First-principles data

Boltzmann equation in the hybrid HSE06 run on orthorhombic NiO(OH) (nickel oxide hydroxide) (No. 62), temperature: 300 (remark: without scattering by spins; metallic, and in good metals electrons carry most of the heat; the lattice part leaves out scattering by electrons, so may be too high) finished: HSE06 lattice thermal conductivity κ_lat at 300 K, averaged over x, y and z = 34.8 W/(m·K), smallest principal value of the HSE06 BTE lattice thermal conductivity tensor at 300 K = 10.38 W/(m·K), highest-to-lowest directional ratio of lattice thermal conductivity κl at 300 K obtained by solving the BTE with HSE06 = 7.38
Boltzmann equation in the hybrid HSE06 run on orthorhombic PtCuO2 (No. 53), temperature: 300 (remark: without scattering by spins) finished: HSE06 lattice thermal conductivity κ_lat at 300 K, averaged over x, y and z = 66.7 W/(m·K), smallest principal value of the HSE06 BTE lattice thermal conductivity tensor at 300 K = 56.61 W/(m·K), highest-to-lowest directional ratio of lattice thermal conductivity κl at 300 K obtained by solving the BTE with HSE06 = 1.27
Boltzmann equation in the hybrid HSE06 run on rhombohedral CrCo3O6 (No. 146), temperature: 300 (remark: without scattering by spins) finished: HSE06 lattice thermal conductivity κ_lat at 300 K, averaged over x, y and z = 73.4 W/(m·K), smallest principal value of the HSE06 BTE lattice thermal conductivity tensor at 300 K = 69.81 W/(m·K), highest-to-lowest directional ratio of lattice thermal conductivity κl at 300 K obtained by solving the BTE with HSE06 = 1.15
Boltzmann equation in the hybrid HSE06 run on rhombohedral AlScF6 (No. 148), temperature: 300 (remark: relaxed again into space group Fm-3m) finished: HSE06 lattice thermal conductivity κ_lat at 300 K, averaged over x, y and z = 5.7 W/(m·K), smallest principal value of the HSE06 BTE lattice thermal conductivity tensor at 300 K = 5.69 W/(m·K), highest-to-lowest directional ratio of lattice thermal conductivity κl at 300 K obtained by solving the BTE with HSE06 = 1.03, mean relative phonon linewidth at 300 K (BTE, HSE06) = 4.28 %, HSE06 BTE fraction of phonon thermal conductivity arising from intermode tunneling at 300 K = 9.77 %